1. fully passivated Si(100)-2×1 with one OH on each dimer atom along one side of the row and one H on each along the other, band of the Si-O stretch of OH bonded to Si (one mode per cell) at the reacting site after the step O-H* + MoO2Cl2 → O-MoO2Cl* + HCl, A_cell = 1.2 nm²: rev-vdW-DF2 (remark: not checked against measurements; the product may have lower forms) surface-normal component of the infrared intensity per cell 21 km/mol
2. α-cristobalite SiO2(101) with 4.9 single silanols per nm², band of the torsion of OH bonded to Hf (the lower in wavenumber of 2 such; one mode per cell) at the reacting site after the step O-Hf(C5H5)(NMe2)(OH)* + H2O → O-Hf(C5H5)(OH)2* + HNMe2 (earlier: HfCp(NMe2)3 binds at O-H and loses NMe2 as HNMe2, then H2O replaces the grafted group's NMe2 with OH, releasing HNMe2), 1.6 nm² cell: rev-vdW-DF2 (remark: not checked against measurements; the product may have lower forms; less sure, as it couples to atoms that were held) surface-normal component of the infrared intensity per cell 46 km/mol
3. a-InGaZnO4 terminated by OH at an areal density of 6.9 nm⁻², band of the N-H stretch of hydrogen-bonded NH bonded to C and Si (one mode per cell) at the reacting site before the step O-H* + O-SiH2(NHtBu)* → (O)2SiH2* + tBuNH2 (earlier: SiH2(NHtBu)2 binds at O-H and loses NHtBu as tBuNH2), A_cell = 1.2 nm²: DFT-PBEsol (remark: not checked against measurements; one small patch, and a learned potential made the glass; rough, from few k-points) integrated IR absorption intensity per cell, summed over both in-plane polarisations 39 km/mol
4. (001) facet of monoclinic HfO2 hydroxylated to 7.6 bridging OH sites per nm², band of the antisymmetric Hf-O stretch of OH bonded to two Hf (one mode per cell) at the reacting site after the step O-H* + O-MoO2Cl* → (O)2MoO2* + HCl (earlier: MoO2Cl2 binds at O-H and loses Cl as HCl), A_cell = 1.1 nm²: r2SCAN+rVV10 (remark: not checked against measurements; the product may have lower forms; less sure, as it couples to atoms that were held) surface-normal component of the infrared intensity per cell 0.7 km/mol
5. bare α-Al2O3(0001), band of the antisymmetric Al-O stretch of O bonded to three Al and Hf (mixed with the symmetric Hf-O stretch of O bonded to three Al and Hf; Al-O stretch of O bonded to three Al and Hf; one mode per cell) at the reacting site after the step HfCl4 → HfCl3* + Cl*, 1.4 nm² cell: DFT-PBEsol (remark: not checked against measurements; other bonds also changed, which the equation doesn't show; the product may have lower forms) surface-normal component of the infrared intensity per cell 39 km/mol
6. Ru(0001), with a quarter layer of O in hcp hollows (2×2), band of the antisymmetric Ru-O stretch of O bonded to four Ru (the higher in wavenumber of 2 such; one mode per cell) at the reacting site after the step RuCp2 → Ru(C5H5)* + C5H5*, 1.0 nm² cell: DFT-PBEsol (remark: not checked against measurements; the product may have lower forms) surface-normal component of the infrared intensity per cell 0.2 km/mol
7. β-Si3N4(0001) (NH2: 6.0 nm⁻², NH: 6.0 nm⁻²), band of the twist of CH2 bonded to C and Ru (mixed with the rock of CH2 bonded to C and Ru; the higher in wavenumber of 2 such; one mode per cell) at the reacting site after the step Ru(dmbd)(CO)3 → Ru(dmbd)(CO)2* + CO (dmbd = 2,3-dimethylbutadiene), A_cell = 1.5 nm²: r2SCAN+rVV10 (remark: not checked against measurements; the product may have lower forms) surface-normal component of the infrared intensity per cell 0.5 km/mol
8. otherwise H-terminated Ge(110), band of the bend of GeH bonded to four Ge (2 modes per cell) at the reacting site after the step GeH3* → GeH* + H2(g) (at two bonded surface atoms (Ge-GeH3 and Ge-H)), A_cell = 1.4 nm²: r2SCAN+rVV10 (remark: not checked against measurements; the product may have lower forms) surface-normal component of the infrared intensity per cell 0.6 km/mol
9. (0001) surface of GaN with three quarters of the outermost gallium atoms bonded to OH and the remainder to H2O, band of the Ga-O stretch of OH bonded to Ga (mixed with the torsion of OH bonded to Ga; 10 modes per cell), A_cell = 1.0 nm²: DFT-PBEsol (remark: not checked against measurements; the slab has an unscreened polarization field; another conformer than in r2SCAN+rVV10) surface-normal component of the infrared intensity per cell 140 km/mol
10. bare Mo(110), band of the scissor of NH2 bonded to Mo and N (one mode per cell) at the reacting site after the step N2H4 → NHNH2* + H* (N2H4 dissociates at a bond to H), 1.1 nm² cell: DFT-PBEsol (remark: not checked against measurements; the product may have lower forms) surface-normal component of the infrared intensity per cell 22 km/mol
11. hydroxylated h-La2O3(0001) slab carrying 10.0 OH groups per nm², band of the O-H stretch of hydrogen-bonded OH bonded to Hf and two La (one mode per cell) at the reacting site before the step O-H* + O-HfCl3* → (O)2HfCl2* + HCl (earlier: HfCl4 binds at O-H and loses Cl as HCl), A_cell = 1.2 nm²: DFT-PBEsol (remark: not checked against measurements; one of several forms of this termination; rough, from few k-points) integrated IR absorption intensity per cell, summed over both in-plane polarisations 2300 km/mol
12. otherwise H-terminated Si0.25Ge0.75(001)-(2×1), band of the scissor of BH2 bonded to two Si (one mode per cell) at the reacting site after the step B2H6(g) → BH3* + BH3(g) (at the two atoms of one dimer (bare Si and bare Si)), A_cell = 2.5 nm²: DFT-PBEsol (remark: not checked against measurements; the product may have lower forms) surface-normal component of the infrared intensity per cell 7.3 km/mol